compound & symmetry & theory & volume [Å³/atom] \\
\hline
NbSi7C8 & P3m1 & DFT (LDA) & 10.6 \\